DFT results

## InAgSbS4 in Imma, phosphorus replacing sulfur (P_{S}) (next to 1 Ag, 1 In and 2 Sb), 1 out of 16
GGA-PBEsol results
density of states within about 0.4 eV of the Fermi level: 0.284 states/eV per atom

## Ag2SnSTe2 in Cm, Bi substituting for Te, 1 in 12
PET-OMAD-S (machine-learned potential) results
substitution energy: 0.9 eV

## (010)-oriented chromium sesquioxide surface in Immm, 7.7 Å thin film
SOGGA results
remark: not the ground state
surface energy: 1.2 J/m2

## (11-20)-oriented CoIrRu2 surface in P-6m2, 4.0 Å thin film
r²SCAN results
surface energy: 2.9 J/m2

## Nb5V in C2/m, (100) surface, 9.7 Å film
HSE results
density of states within about 0.2 eV of the Fermi level: 0.775 states/eV per atom

## Pt2Ta in Cmcm
r²SCAN results
density of states within about 0.2 eV of the Fermi level: 0.352 states/eV per atom

## (100)-oriented VNbB surface in I4/mmm, 9.9 Å thin film
MACE-MPA-0 (machine-learned potential) results
surface energy: 2.8 J/m2

## (11-20)-oriented Ga3ZnCo4 surface in R-3m, 8.0 Å thin film
HISS results
calculated band gap: 0.0 eV

## In3ZnPt4Mg4 in P-43m
r²SCAN results
density of states within about 0.4 eV of the Fermi level: 0.402 states/eV per atom

## strontium metatantalate in P4/mmm, neutral native strontium interstitial (Sr_{i}), 36-atom supercell, referenced to the pure elements
r²SCAN results
formation energy: -2.6 eV

## Pt2Ti2Se5Te3 in P3m1, bismuth replacing tellurium (Bi_{Te}) (site 2 of 3), 1 out of 9
MACE-MPA-0 (machine-learned potential) results
remark: doubtful: it includes the strain energy of another functional's geometry
substitution energy: 0.3 eV

## InSb-IV in Cmcm, Sn substituting for Sb (6-fold site), 1 in 12
r²SCAN results
remark: doubtful: this method may have relaxed the cell to another structure than the given one
density of states within about 0.4 eV of the Fermi level: 0.382 states/eV per atom

## FeMn7 in Fm-3m
GGA-PBEsol results
density of states within about 0.4 eV of the Fermi level: 1.404 states/eV per atom
spin polarisation near the Fermi level: -4.96 %
largest spin moment on one atom: 1.142 μB

## Au8TaZr in Cmmm
HSE results
formation energy: -0.1 eV/atom

## Rh3TaTi2 in P4/mmm
HSE results
density of states within about 0.2 eV of the Fermi level: 0.600 states/eV per atom

## (110)-oriented Heusler SnPd2Y surface, 9.5 Å thin film
r²SCAN results
work function: 3.4 eV

## Mo3W2Nb in Cmmm
r2SCAN+D3(BJ)-ATM results
volume: 16 Å³/atom

## CuAgCs2Br5Cl in I4mm
DFT-LDA results
remark: doubtful: it includes the strain energy of another functional's geometry
energy of mixing from Cs2AgCuBr6 and Cs2AgCuCl6 in the I4/mmm structure: 2.676 meV/atom

## Al2AuPdCa2Ge2 in Pm
r²SCAN results
volume: 21 Å³/atom

## Ge5S2SeTe2 in Cm, (010) surface, 4.0 Å film
r²SCAN results
remark: doubtful: it includes the strain energy of another functional's geometry
surface energy: 0.1 J/m2

## Hf2NbCN2 in I4mm, Ta substituting for Hf (next to 4 C and 2 N), 1 in 10
optB88-vdW results
density of states within about 0.4 eV of the Fermi level: 0.312 states/eV per atom

## Ag2ZnSiS4 in Pmn21
r²SCAN results
hole mass (harmonic mean over directions): 1.033 m_e

## Ge8SSe6Te in Pm
r2SCAN+rVV10 results
lattice constant a: 9.042 Å
lattice constant b: 3.833 Å
lattice constant c: 11.04 Å

## Ag3Ca2BaO6 in C2/m
HSE results
volume: 15 Å³/atom

## (001)-oriented PtTa8 surface in Fmmm, 13.6 Å thin film
r²SCAN results
density of states within about 0.2 eV of the Fermi level: 0.957 states/eV per atom

## CoMn2S6 in C2/m
HSE results
remark: doubtful: it includes the strain energy of another functional's geometry
formation energy: -0.4 eV/atom

## PdKH in Cmcm
r²SCAN results
lattice constant a: 5.462 Å
lattice constant b: 8.875 Å
lattice constant c: 5.461 Å

## Fe3As in P63/mmc, (0001) surface, 10.5 Å film
PBEsol+DMFT results
calculated band gap: 0.0 eV

## RhFe4Cr in F-43m, neutral missing iron atom (V_{Fe}), 24 atoms/cell
HLE17 results
density of states within about 0.4 eV of the Fermi level: 0.867 states/eV per atom
spin polarisation near the Fermi level: -27.07 %
net spin moment of the cell: 60.64 μB
largest spin moment on one atom: 3.809 μB

## AsP in P21/m, sheet, 2 layers
r2SCAN+D4 results
ionization energy: 5.5 eV

## NbPd3Zn2 in P4/mmm, Mo substituting for Nb, 1 in 4
GGA-PBEsol results
substitution energy: 0.7 eV

## Zn2AgPd in Fm-3m
MACE-MPA-0 (machine-learned potential) results
remark: without LO-TO splitting
highest zone-center phonon frequency: 151 cm-1